Q: What does optB88-vdW//r2SCAN+rVV10 give for the reaction O-[C4H12NSi]* + HfCpCl3 → O-Hf(C5H5)Cl2* + [C4H12NSi]Cl (HfCpCl3 = trichloro(cyclopentadienyl)hafnium) at a full inhibitor layer of bis(dimethylamino)dimethylsilane (bound by SiMe2(NMe2)2 + H* → SiC4H12N* + C2H7N; 2.1 per nm²) on a-SiO2 slab with 4.1 surface OH per nm² (1.45 nm² cell) (remark: not checked against measurements; one patch of a glass that a learned potential made; the slab has a lower form)?
A: The transition-state energy (relative to the separated reactants) is 1.40 eV, the activation barrier (from the adsorbed state) is 2.40 eV, the reaction energy (from the separated reactants to the adsorbed products) is 0.74 eV and the reaction energy (from the separated reactants to the separated products) is 0.24 eV.

Task: estimate the r2SCAN+rVV10 result for the reaction MoF6 → MoF5* + F* at a full inhibitor layer of (dimethylamino)trimethylsilane (bound by SiMe3(NMe2) + H* → SiC3H9* + C2H7N; 2.7 per nm²) on a-Al2O3 slab with 7.2 surface OH per nm² (1.11 nm² cell) (remark: not checked against measurements; one patch of a glass that a learned potential made; the slab has a lower form).
Answer: transition-state energy (relative to the separated reactants) 1.66 eV, activation barrier (from the adsorbed state) 2.20 eV, shift of the transition-state energy by the inhibitor (inhibited less uninhibited surface, each at its best site) 3.46 eV and reaction energy (from the separated reactants to the adsorbed products) -0.27 eV

Q: What does r2SCAN+rVV10 give for the reaction Hf(NMe2)4 → Hf(NMe2)3* + NMe2* (Hf(NMe2)4 = tetrakis(dimethylamido)hafnium) at a full inhibitor layer of hexanethiol (bound by HexSH → C6H13S* + ½ H2; 5.7 per nm²) on bare Ru(0001) (1.57 nm² cell) (remark: not checked against measurements; from a constrained structure, not a true saddle; the inhibitors move aside, over an unknown barrier)?
A: The transition-state energy (relative to the separated reactants) is 7.72 eV, the activation barrier (from the adsorbed state) is 8.21 eV and the shift of the transition-state energy by the inhibitor (inhibited less uninhibited surface, each at its best site) is 10.91 eV.

Task: estimate the PBE0-D3(BJ) on r2SCAN+rVV10 geometries result for the reaction Si-N + H2S → Si-SH + H-N of one molecule with one Si-N bond in amorphous Si3N4 (at one 1.81 Å bond picked as typical, with the attacked Si bonded to 4 N, and the leaving N to 3 Si at angles of 114° and 125° to the bond) (remark: barely checked against measurements; a learned potential made the glass; other bonds change too; probably about 0.2 eV too low, to judge by coupled cluster on molecules; the highest of 2 saddles; a higher saddle may lie on the way).
Answer: transition-state energy (relative to the free gas and the empty glass) 4.28 eV

Task: estimate the optB88-vdW//r2SCAN+rVV10 result for the reaction HfI4 → HfI3* + I* at a full inhibitor layer of ethanol (bound by EtOH → C2H5O* + ½ H2; 6.7 per nm²), less one molecule per cell, on clean W(110) (1.48 nm² cell) (remark: not checked against measurements; a lower path may exist; from a constrained structure, not a true saddle; the inhibitors move aside, over an unknown barrier; the reference layer relaxed to a lower form; the top may be a constrained point on the way into the layer).
Answer: transition-state energy (relative to the separated reactants) 0.09 eV and shift of the transition-state energy by the inhibitor (inhibited less uninhibited surface, each at its best site) 4.56 eV